PBEsol predicts that a neutral Si-on-Ge antisite defect (Si_{Ge}) (next to 6 Co and 3 Ti) in Ti3Co3Ge2Si (P3, trigonal) (27-atom supercell, referenced to the pure elements) has a formation energy of -0.68 eV.

PBEsol predicts that ordered Ga0.6Al0.4As0.8Sb0.2 (R3m, rhombohedral) has a volume of 24.0 Å³ per atom.

PBE predicts that the ordered PdGe0.5Si0.5(100) surface (P2_1, monoclinic) (4.9 Å thin film) has a work function of 4.53 eV.

PBE0 gives a neutral K vacancy (next to 3 Br and 3 Cl) in K3Cl2Br (P-6m2) (24-atom cell) a calculated widest gap near the Fermi level of 5.651 eV, a calculated gap between filled and empty levels of 0.000 eV, a net spin moment of the cell of 1 μB and a largest spin moment on one atom of 0.240 μB.

optB86b-vdW predicts that a (001) film of AgCu (about 9 Å thick, with In for the outermost Ag) has a density of states within about 0.2 eV of the Fermi level of 0.335 states/eV per atom.

PBEsol gives beta-HgS (F-43m) (remark: doubtful) a shear modulus (Hill average) of 13.78 GPa, a Young's modulus (Hill average) of 38.41 GPa, an elastic constant C11 of 68.61 GPa, an elastic constant C12 of 56.06 GPa, an elastic constant C44 of 23.16 GPa and a Poisson's ratio (Hill average) of 0.394. In experiments on HgS (F-43m), the C11 is 81.3 GPa (β, 300 K), the C12 is 62.2 GPa (β, 300 K) and the C44 is 26.4 GPa (cubic).

r2SCAN gives ordered In0.25Al0.75As (Cc, monoclinic) (remark: doubtful) an electron effective mass of 0.32 electron masses.

PBE gives a Pb-on-Ga substitution (Pb_{Ga}) (site 1 of 2) in Ga2AlAs3 (P3m1, trigonal) (on 1 of 8 sublattice sites) a substitution energy of 1.65 eV.

PBE+D3(BJ) gives a 2D slab of HfSTe (P3m1, trigonal) (thickness of 4 layers) (remark: doubtful) a work function of 4.83 eV.

PBE predicts that the (100) surface of FeAlF5 (Immm) (3.6 Å film) has a mean distance to the nearest neighbour of 1.803 Å, a distance between the film's outermost nuclei of 2.351 Å and a shortest distance between two atoms of 1.689 Å.

HSE06@PBE gives a Bi substitutional (Bi_{S}) in sulfur (P3_121, trigonal) (on 1 of 27 sublattice sites) a calculated gap between filled and empty levels of 1.564 eV, a net spin moment of the cell of 1 μB and a largest spin moment on one atom of 0.275 μB.

PBEsol gives wurtzite magnesium telluride a mean electronic relative permittivity of 5.574, a long-wavelength refractive index (mean over directions) of 2.361 and a birefringence (extraordinary less ordinary index) of 0.027.

rigid-ion Morse (force field) predicts that Ba2SrCaTi4O12 (I4/mmm) (remark: doubtful: the cell and its end members may not have kept one structure) has an energy of mixing from BaSrTi2O6 and BaCaTi2O6 in the P4/mmm structure of 1.692 meV/atom.

mBJ predicts that LaLu5Sc2O12 (Cm, monoclinic) (remark: doubtful) has an electron effective mass of 8.24 electron masses.

r2SCAN gives the (11-20) surface of SrAlSnH (P3m1) (4.5 Å film) an electron affinity of 3.33 eV.

WC gives a (110) film of NaBi (about 7 Å thick ({100} on the underlying cubic axes), with Li for the outermost Na) (remark: doubtful) a density of states within about 0.2 eV of the Fermi level of 0.927 states/eV per atom.

HSE06 gives zinc-blende InSb (F-43m) a calculated band gap of 0.24 eV. When it is measured, the band gap is 0.18 eV (sphalerite, at Γ).

PBEsol gives Ni3RuGeSi (Pmn2_1, orthorhombic) a volume of 11.7 Å³ per atom.

PBE predicts that the ilmenite magnesium metastannate(0001) surface (9.5 Å thin film) has a calculated smallest direct gap of 3.015 eV.

PBE gives the ordered Ga0.8Al0.2Sb(100) surface (Imm2, orthorhombic) (4.4 Å thin film) a mean distance to the nearest neighbour of 2.639 Å, a distance between the film's outermost nuclei of 2.780 Å and a shortest distance between two atoms of 2.637 Å.

PBE gives the (111) surface of diamond-cubic Ge (Fd-3m) (10.0 Å film, hydrogen-capped) a distance between the film's outermost nuclei other than H of 7.353 Å and a shortest distance between two atoms other than H of 2.479 Å.

PBEsol gives the HfMoN2(11-20) surface (P-6m2, hexagonal) (4.4 Å thin film) a surface energy of 2.58 J/m².

MACE-MPA-0 (machine-learned potential) gives the chalcopyrite MgSnAs2(110) surface (I-42d, tetragonal) (6.5 Å thin film) a surface energy of 0.51 J/m².

r2SCAN+D4 gives BSbO4 (I-4, tetragonal) a calculated widest gap near the Fermi level of 3.381 eV and a calculated gap between filled and empty levels of 3.381 eV.